Compound & System & Theory & Remark & Result \\
\hline
TMS-functionalized α-cristobalite SiO₂(101) with 2.4 O-TMS and 2.4 OH per nm² & C atom (in C5H2F6O2; bonded to H and 2 C) of reacted hexafluoroacetylacetone (enol) (turned into C6H5F6O2 (with CH3 from the slab, on Si)), surface coverage 0.61 nm⁻² & r2SCAN ΔSCF on r2SCAN+rVV10 geometries & not checked against measurements; one of several forms of this termination; other products may be lower & C 1s CLS (ref. C bonded to H and 2 C in Hhfac gas) -2.23 eV; initial-state part of the C 1s shift (relative to C bonded to H and 2 C in gaseous Hhfac) -1.35 eV; final-state (screening) part of the C 1s shift (relative to C bonded to H and 2 C in gaseous Hhfac) -0.88 eV \\
pristine tungsten (110) substrate & C atom (in C4H10AlO; bonded to H, O and 2 C) of reacted AlMe2(OiPr) (split into C4H10AlO (on W) and CH3 (on W)), surface coverage 0.88 nm⁻² & RPBE ΔSCF on r2SCAN+rVV10 geometries & not checked against measurements; other products may be lower & core-level C 1s binding-energy shift (relative to C bonded to H, O and 2 C in gaseous AlMe2(OiPr), after adding the adsorbate-free surface's work function) -0.55 eV \\
bare m-HfO₂(001) surface & C atom (bonded to 3 H and O) of intact adsorbed MeOH, surface coverage 0.95 nm⁻² & PBEsol ΔSCF on r2SCAN+rVV10 geometries & not checked against measurements; the surface is metastable, as it has a lower form; at best metastable, as a reacted form is lower & C 1s BE shift referenced to C with 3 H and one O as bonded neighbours in methanol vapour -0.08 eV \\
pristine ruthenium (0001) substrate & C atom (bonded to 3 C and Ru; one of 2 alike) of intact adsorbed Ru(EtCp)2, surface coverage 0.99 nm⁻² & PBEsol ΔSCF on r2SCAN+rVV10 geometries & not checked against measurements; at best metastable, as a reacted form is lower; the hole is probably overscreened in this small cell; a charge-transfer final state, so the main line may lie higher & core-level C 1s binding-energy shift (relative to C bonded to 3 C and Ru in gaseous Ru(EtCp)2, after adding the adsorbate-free surface's work function) 0.41 eV \\
Si₃N₄(0001) (β phase, NH₂: 6.0 nm⁻², NH: 6.0 nm⁻²) & C atom (in C10H24MoN3; bonded to 3 H and C; one of 6 alike) of the adsorbed product of the step N-H* + Mo(NtBu)2(NMe2)2 → N-Mo(NtBu)2(NMe2)* + HNMe2, surface coverage 0.67 nm⁻² & HSE06 ΔSCF on r2SCAN+rVV10 geometries & not checked against measurements; the product may have lower forms & core-level C 1s binding-energy shift (relative to C bonded to 3 H and C in gaseous Mo(NtBu)2(NMe2)2) -0.73 eV \\
bare Si(100), with buckled dimers (p(2×2)) & C atom (in C5H7O; bonded to H and 2 C) of reacted acetylacetone (enol) (split into C5H7O (on Si) and OH (on Si)), coverage 0.85 per nm² & HSE06 ΔSCF on r2SCAN+rVV10 geometries & not checked against measurements; other products may be lower; less sure, as electrons probably drifted into a level that the hole pulls down & C 1s BE shift (ref. C bound to H and 2 C in Hacac vapor) -0.30 eV \\
Mo(110) slab with a p(2×1) array of O adatoms in threefold-coordinated hollows (½ monolayer) & C atom (bonded to 2 H and 2 C; one of 2 alike) of intact adsorbed BuOH, surface coverage 0.89 nm⁻² & RPBE ΔSCF on r2SCAN+rVV10 geometries & not checked against measurements; the hole is probably overscreened in this small cell & core-level C 1s binding-energy shift (relative to C bonded to 2 H and 2 C in gaseous BuOH, 1.52 and 1.52 Å from its heavy neighbours, after adding the adsorbate-free surface's work function) -0.17 eV \\
TiN(111), with a full layer of O in the places of the next N, and H on one O in three & C atom (in C7H18NSi, which has no bond to the surface; bonded to 3 H and Si; C-Si 1.85 Å; one of 2 alike) of reacted trimethyl(pyrrolidino)silane (turned into C7H18NSi (with H from the slab, with no bond to the surface)), coverage 1.08 per nm² & r2SCAN ΔSCF on r2SCAN+rVV10 geometries & not checked against measurements; an idealized termination; other products may be lower; the hole is probably overscreened in this small cell; a charge-transfer final state, so the main line may lie higher & core-level C 1s binding-energy shift (relative to C bonded to 3 H and Si in gaseous SiMe3(NC4H8), after adding the adsorbate-free surface's work function) -0.19 eV; final-state (screening) part of the C 1s shift (relative to C bonded to 3 H and Si in gaseous SiMe3(NC4H8), after adding the adsorbate-free surface's work function) -1.53 eV \\
α-Al₂O₃ (0001) (hydroxylated, bridging OH: 15.3 nm⁻²) & C atom (in C10H24MoN3; bonded to 3 H and C; one of 6 alike) of the adsorbed product of the step O-H* + Mo(NtBu)2(NMe2)2 → O-Mo(NtBu)2(NMe2)* + HNMe2, surface coverage 0.73 nm⁻² & HSE06 ΔSCF on r2SCAN+rVV10 geometries & not checked against measurements; the product may have lower forms & core-level C 1s binding-energy shift (relative to C bonded to 3 H and C in gaseous Mo(NtBu)2(NMe2)2) -0.58 eV \\
cubic diamond (C) & N_C-Hᵢ complex, charge 0, atom: C with 1 N at 1.45 Å and 3 C at 1.51 to 1.56 Å, 1.5 Å from the defect & HSE06 ΔSCF on r2SCAN geometries & such values missed their lab check & change in carbon 1s binding energy from its perfect-crystal value 0.97 eV \\
NiAl(110) (clean surface) & C atom (bonded to 3 H and C) of intact adsorbed EtCOOH, surface coverage 1.08 nm⁻² & PBEsol ΔSCF on r2SCAN+rVV10 geometries & not checked against measurements; the hole is probably overscreened in this small cell; a charge-transfer final state, so the main line may lie higher & ΔBE (C 1s, adsorbate-free surface WF added) vs. C bonded to 3 H and C in EtCOOH gas -0.09 eV \\